Calculated properties

## an O vacancy with added 2 F near the interface of amorphous Al2O3 on amorphous InGaZn4O7, 0.2 Å into the amorphous Al2O3 from interface 1
hybrid DFT (HSE06) results
remark: one site in one model; a metastable level; the glass itself may hold the carrier; involves a charge at which the stack's own anions bond to each other; this method missed its lab check
transition level above valence band of amorphous InGaZn4O7 (+2/+1): 0.70 eV

## extra C atom at an interstitial site near the amorphous HfO2/amorphous InGaZn4O7 interface, 4.5 Å into the amorphous InGaZn4O7 from interface 2, bonded to 3 O at charge +4, bonded to 1 Ga + 2 O at charge +2
HISS results
remark: one site in one model; a metastable level in HSE06; the glass itself may hold the carrier; includes a wider rearrangement of the stack; the defect moves or rebonds away from this site; not converged with the cell's size; the same calculation in HSE06 missed its lab check
transition level above valence band of amorphous InGaZn4O7 (+4/+3): 3.18 eV